1. amorphous indium gallium zinc oxide with an atomic ratio of In:Ga:Zn = 2:1:3, In atom (with a share of the trapped electrons; neighbours O at 2.07, 2.11, 2.21 and 2.64 Å; nearest metal In at 2.74 Å; 3.52 Å from the defect) at interstitial H (charge -1; as a hydroxyl; nearest metals Zn at 2.4 Å, Zn at 2.5 Å, Ga at 2.5 Å, In at 2.8 Å and Ga at 3.0 Å): HSE06 ΔSCF on r²SCAN geometries (remark: not checked against measurements; a learned potential made the glass; metals trap two of the electrons, and in HSE06 such forms are almost never as stable as charge +1; includes a lasting rearrangement of the glass; without the cell's charged background, about 0.2 eV higher per unit of positive charge) ΔBE(In 3d) relative to the In mean in the defect-free film -0.14 eV